Simulation summary

r2SCAN molecular dynamics run on hydrogen-terminated silicon (111) surface (one H per topmost atom) after uptake of 1.7 HF per square nanometer, recoil ejection of Si(SiH)F2 from the surface, center-of-mass impulse on Si(SiH)F2 along the outward normal, with its Si atom 2.98 Å below the highest atom and 3 Si-Si bonds to the substrate, cell area 1.15 nm², T = 0 K (remark: not checked against measurements; it's so stretched that it may come apart) finished: est. post-escape outward K.E. of SiF2(SiH) (recoil energy 24.88 eV) = 13.45 eV